Computed values

Within LDA, polar orthorhombic (Pca21) ZrO2 with La on 3.12% of the cation sites, Al on 3.12% of the cation sites and compensating vacancies on 1.56% of the O sites (stress-free, one quasi-random Zr30LaAlO63 cell, single domain, axis 1 the long one and 3 along the polarization as counted from fluorite) (remark: not checked against measurements) is found to have an elastic constant C44 of 83 GPa, an elastic constant C55 of 85 GPa and an elastic constant C66 of 117 GPa.

Within r2SCAN, an O atom (of a hydroxyl; neighbours Ga at 1.84 Å (which has 4 O), In at 2.13 Å (5 O); H at 1.055 Å; 1.05 Å from the defect) at an O vacancy holding two H (charge +2; as one H on metal and a hydroxyl; the missing O was bonded to 3 In; nearest metals In at 2.0 Å, In at 2.1 Å, In at 2.3 Å, Zn at 3.1 Å and In at 3.2 Å) in amorphous InGaZnO4 (remark: not checked against measurements; a learned potential made the glass; without the cell's charged background, about 0.2 eV higher per unit of positive charge; with the core hole its sign may differ) is found to have an initial-state O 1s binding energy relative to the average for oxygen in the defect-free film of 0.59 eV and a change in the atom's initial-state O 1s binding energy on introducing the defect of 1.07 eV.

RhSi in Pnma was studied in r2SCAN + SOC + Boltzmann transport (remark: the same calculation in r2SCAN missed its lab check), where its ρa(373 K), phonon-limited equals 322 micro-ohm cm, its phonon-limited electrical resistivity along b at 373 K equals 33.4 micro-ohm cm, its electrical resistivity due to phonon scattering at 373 K, current along c equals 89.1 micro-ohm cm and its direction-averaged phonon-limited resistivity at 373 K equals 67.7 micro-ohm cm.

An In atom (neighbours O at 2.10, 2.18, 2.21 and 2.21 Å; nearest metal In at 3.06 Å; 1.88 Å from the defect) with the most spin in its sphere at an O vacancy holding one H (charge 0; as H on metal; the missing O was bonded to 3 In; nearest metals In at 1.9 Å, In at 2.1 Å, In at 2.5 Å, Zn at 2.6 Å and In at 3.6 Å) in amorphous multicomponent oxide with In, Ga and Zn cations in a mole ratio of 3:1:1 was studied in HSE06 on r2SCAN geometries (remark: not checked against measurements; a learned potential made the glass; this method's Ga and In couplings were 30 to 70% too small in two measured radicals; the isotropic part lacks core polarization; this form is never the stable one in HSE06), where its isotropic part of the ¹¹⁵In hyperfine tensor equals 2673 MHz, its A_min(¹¹⁵In) (hyperfine principal value of smallest magnitude) equals 2586 MHz, its second-strongest principal hyperfine coupling to the indium-115 nucleus equals 2587 MHz and its largest-magnitude eigenvalue of the In-115 hyperfine matrix equals 2844 MHz.

Within HSE06 on r2SCAN geometries, an O atom (bonded to 2 In and 1 Ga; 3.07 Å from the defect) at interstitial H (charge -1; as H on metal; nearest metals In at 1.8 Å, Ga at 2.7 Å, In at 2.8 Å, Ga at 2.9 Å and Ga at 3.1 Å) in indium gallium oxide (amorphous, 1 In per 1 Ga) (remark: such values missed their lab check; a learned potential made the glass; usually not the lowest form at this charge) is found to have a ¹⁷O C_Q of 5.67 MHz.

Within rev-vdW-DF2, an ordered monolayer of the phosphonic acid C11H25O4P (R-PO(OH)2 → RPO3H* + H*, R = 11-hydroxyundecyl, H* on a surface anion) on bare α-Al2O3(0001) (2.56 molecules per nm², 1 per cell) (remark: this kind of calculation missed its lab check; protons moved, so the layer isn't quite the equation's product; includes a rearrangement of the surface) is found to have a monolayer thickness d between the uppermost atoms of the uncoated substrate and of the molecules, neglecting H of 10.5 angstrom.

Within rev-vdW-DF2//r2SCAN+rVV10, the reaction O-H* + HfCp(NMe2)3 → O-Hf(C5H5)(NMe2)2* + HNMe2 (HfCp(NMe2)3 = (cyclopentadienyl)tris(dimethylamido)hafnium) at a full inhibitor layer of bis(dimethylamino)dimethylsilane (bound by SiMe2(NMe2)2 + H* → SiC4H12N* + C2H7N; 1.7 per nm²) on a-HfO2 with an OH site density of 6.7 sites/nm² (supercell area of 1.19 nm²) (remark: not checked against measurements; a product has no bond to the surface, and might desorb; a surface atom is drawn up, over an unknown barrier; one patch of a glass that a learned potential made) is found to have a ΔEr for forming the adsorbed products from the non-interacting reactants of 0.27 eV and a ΔE, separated reactants → separated products of 0.45 eV.

TiSi2 in Fddd (C54-type, b < a < c setting, uniaxial deformation normal to the (100) plane, zero transverse strain) was studied in r2SCAN (remark: not checked against measurements), where its σ_ideal (uniaxial strain, first true-stress peak) equals 21.0 GPa, its critical engineering strain εc at peak tensile stress equals 11.2 % and its ideal strength σ_max normalised to the longitudinal elastic modulus equals 0.064.